diamond cubic Si, Ag_Si, charge -2, spin 1/2, about C1 symmetry, nucleus: Si with 4 Si at 2.34 to 2.37 Å, 5.92 Å from the atom with the most spin by PBEsol on HSE06 geometries (remark: the isotropic part lacks core polarization) => isotropic hyperfine constant a(²⁹Si) -8.95 MHz, ²⁹Si dipolar hyperfine coupling T (A∥ = a_iso + 2T) -2.14 MHz